First-principles data

[ωB97X-D3(BJ)] gaseous NiPr, name: isopropylnitrene: shortest C–H bond = 1.091 Å, largest bond distance r(C–H) = 1.104 Å, bond distance R(C-C) = 1.537 Å, bond length r(C-N) = 1.419 Å
[ωB97X-D3(BJ)] gaseous Et2S2⁻, doublet, anion of: diethyl disulfide: shortest C–H bond = 1.101 Å, largest bond distance r(C–H) = 1.107 Å, bond distance R(C-C) = 1.527 Å, bond length r(C-S) = 1.808 Å, S–S distance = 2.733 Å
[ωB97X-D3(BJ)] gaseous nHexNH2, name: hexylamine: shortest C–H bond = 1.102 Å, largest bond distance r(C–H) = 1.110 Å, bond distance R(C-C) = 1.528 Å, bond length r(C-N) = 1.464 Å, bond length r(N-H) = 1.014 Å
[ωB97X-D3(BJ)] gaseous CMe4⁺, doublet, cation of: neopentane: shortest C–H bond = 1.095 Å, largest bond distance r(C–H) = 1.109 Å, length of the shortest C-C bond = 1.497 Å, max. bond length d(C-C) = 2.004 Å